La3Sc2GaTe9 [P31m, no. 157] was studied in vdW-DF-cx (remark: doubtful: it includes the strain energy of another functional's geometry), where its energy of mixing from LaScTe3 and LaGaTe3 in the P3m1 structure equals 7.102 meV/atom.